formula  system  theory  remark  thermochemical reaction threshold ΔE(0 K) [eV]
gas-phase dissociative ionization e⁻ + VO(OiPr)3 → V(OiPr)3 + O⁺ + 2 e⁻  -  r²SCAN-D4//ωB97X-D3(BJ)  not checked against measurements  20.53
polar dissociation of an isolated SiFCl₂Br molecule to SiFCl₂⁺ and Br⁻ by electron impact  -  B2GP-PLYP-D3(BJ)//ωB97X-D3(BJ)  not checked against measurements  8.88
the gas-phase dissociative electron attachment e⁻ + IrH2 → IrH⁻ + H  -  B2GP-PLYP-D3(BJ)//ωB97X-D3(BJ)  not checked against measurements; spin-contaminated  1.82
the gas-phase dissociative ionization e⁻ + POF3 → PF3⁺ + O + 2 e⁻  -  ωB97M-V//ωB97X-D3(BJ)  not checked against measurements  16.83
gas-phase dissociative ionization e⁻ + PH2(OEt) → PH2 + OEt⁺ (rearranged) + 2 e⁻  -  r²SCAN-D4//ωB97X-D3(BJ)  not checked against measurements  9.49
the gas-phase dissociative ionization e⁻ + GeHBr2 → GeBr2 + H⁺ + 2 e⁻  -  PBE0-D3(BJ)//ωB97X-D3(BJ)  not checked against measurements  14.99
the gas-phase dissociative electron attachment e⁻ + Si(OH)(OEt)2 → Si(OEt)2⁻ + OH  -  r²SCAN-D4//ωB97X-D3(BJ)  not checked against measurements  3.57
gas-phase dissociative ionization e⁻ + BCl(OiPr) → B(OiPr)⁺ + Cl + 2 e⁻  -  B2GP-PLYP-D3(BJ)//ωB97X-D3(BJ)  not checked against measurements  11.58
gas-phase dissociative electron attachment e⁻ + BCl(NEt2) → BCl + NEt2⁻  -  B2GP-PLYP-D3(BJ)//ωB97X-D3(BJ)  not checked against measurements  3.09
dissociative electron capture by CHF₂CF₂CH₂F in the gas phase giving CHF₂CF₂ + CH₂F⁻  parent molecule: 1,1,2,2,3-pentafluoropropane  B2GP-PLYP-D3(BJ)//ωB97X-D3(BJ)  not checked against measurements  3.84
the gas-phase dissociative electron attachment e⁻ + Ir(Me-amd)(CO)2 → Ir(CO)2 + Me-amd⁻  Me-amd: N,N'-dimethylacetamidinato  ωB97M-V//ωB97X-D3(BJ)  not checked against measurements  2.49
polar dissociation of an isolated TaO₂H molecule to TaO₂⁺ and H⁻ by electron impact  -  CCSD(T)//ωB97X-D3(BJ)  not checked against measurements  10.85
the gas-phase dissociative electron attachment e⁻ + GeMe(NMe2) → Ge(NMe2) + CH3⁻  -  r²SCAN-D4//ωB97X-D3(BJ)  not checked against measurements  2.63
RhO⁻ + Br dissociation channel of electron attachment to an isolated RhOBr molecule  -  B2GP-PLYP-D3(BJ)//ωB97X-D3(BJ)  not checked against measurements  1.39
the gas-phase dissociative ionization e⁻ + Zn(NMe2)2 → Zn(NMe2) + NMe2⁺ + 2 e⁻  -  ωB97M-V//ωB97X-D3(BJ)  not checked against measurements; a ground state's spin is unsure; the ion is taken intact, though it has a lower isomer  11.79
the gas-phase dissociative ionization e⁻ + AlEt → Al⁺ + C2H5 + 2 e⁻  -  B2GP-PLYP-D3(BJ)//ωB97X-D3(BJ)  not checked against measurements  8.58